{"compound": "a-InGaZnO (In:Ga:Zn = 2:1:2)", "system": "O atom (bonded to 4 In; 3.41 Å from the defect) at an O vacancy holding two H (charge +2; as one H on metal and a hydroxyl; the missing O was bonded to 2 In, 1 Ga and 1 Zn; nearest metals Zn at 1.9 Å, In at 2.2 Å, Ga at 2.4 Å, In at 2.6 Å and Zn at 3.2 Å)", "method": "HSE06 on r2SCAN geometries", "remark": "such values missed their lab check; a learned potential made the glass", "C_Q(¹⁷O) [MHz]": -0.79}
{"compound": "amorphous InGaZnO4 of low density (5.53 g/cm³)", "system": "O atom (bonded to 1 In and 2 Ga at 1.82 to 2.21 Å), defect-free, quenched sample 7", "method": "HSE06 on r2SCAN geometries", "remark": "such values missed their lab check; a learned potential made the glass", "C_Q(¹⁷O) [MHz]": 5.68}
{"compound": "In2O3 in the amorphous state", "system": "O atom (neighbours In at 2.02 Å (which has 6 O), In at 2.04 Å (5 O), In at 2.18 Å (6 O); 3.59 Å from the defect) at interstitial H (charge -1; as H on metal; nearest metals In at 1.8 Å, In at 2.2 Å, In at 2.8 Å, In at 3.4 Å and In at 3.5 Å)", "method": "HSE06 on r2SCAN geometries", "remark": "such values missed their lab check; a learned potential made the glass; usually not the lowest form at this charge", "C_Q(¹⁷O) [MHz]": 4.22, "EFG tensor asymmetry": 0.50}
{"compound": "a-InGaZnO (In:Ga:Zn = 1:3:2)", "system": "O atom (bonded to 2 Ga and 1 Zn; 2.96 Å from the defect) at an O vacancy (charge 0; the missing O was bonded to 3 Ga; nearest metals Ga at 1.4 Å, Ga at 1.6 Å, Ga at 3.3 Å, Zn at 3.3 Å and Zn at 3.3 Å)", "method": "HSE06 on r2SCAN geometries", "remark": "such values missed their lab check; a learned potential made the glass", "C_Q(¹⁷O) [MHz]": 5.57}